## Hf4PbC3 (P63/mmc)
r2SCAN meta-GGA results
magnetic moment: 0.0 μB/atom

## β-cupric selenide
r²SCAN+rVV10 results
magnetic moment: 0.0 μB/atom

## ordered ZnTe0.0625Se0.9375 (Cm)
r²SCANh results
magnetic moment: 0.0 μB/atom

## AuPS (Pnma)
r2SCAN meta-GGA results
magnetic moment: 0.0 μB/atom